Q: What does HSE06@PBE give for monoclinic Al2 B3 P5 (Cm, No. 8)?
A: The calculated band gap is 1.28 eV.

Task: estimate the GGA-PBEsol result for orthorhombic C1 O4 Si1 (C222₁, No. 20).
Answer: calculated band gap 6.40 eV

Task: estimate the GGA-PBEsol result for monoclinic Al3 As4 P2 Sb3 (Cm, No. 8).
Answer: calculated band gap 0.23 eV

Task: estimate the GGA-PBEsol result for the (010) surface of Ga4As3Sb (Cm) (10.2 Å film).
Answer: calculated band gap 1.02 eV
Experiment gives GaAs0.75Sb0.25 (alloy, F-43m) a band gap of 1.08 eV (film, 300 K, photoemission).